First-principles data

Sc2TaNbGe2, (001) thin film, thickness of about 15 Å, with substitution of the outermost Sc by Hf | optB86b-vdW | density of states within about 0.2 eV of the Fermi level 1.041 states/eV per atom
InAl3As3Sb (P3m1) | GAM | hole mass (harmonic mean over directions) 0.200 m_e